Computed values

CH2OH* → HCHO* + H* step on the Si-terminated IrSi(011) slab (axes b < a < c) by rev-vdW-DF2 (remark: not checked against measurements) => Δ_rE for separately adsorbed species -0.67 eV